Simulation summary

crystal & system & functional & remark & position of the maximum in the electron ionisation cross-section [eV] \\
\hline
gaseous SbHBr2 & name: dibromohydridoantimony & binary-encounter-Bethe (BEB) theory on G0W0 levels//ωB97X-D3(BJ) & not checked against measurements & 57 \\